Simulation summary

* zinc blende carborundum, point defect Ag_Si, overall spin moment 2 μB when the defect charge is +1, 3 μB when it is 0: DD-r2SCAN (remark: such barriers missed their lab check, and real ones can be far lower) classical h⁺ capture barrier (CCD curve crossing, q_initial = 0) 0.13 eV, Marcus barrier for hole capture in charge state 0 0.11 eV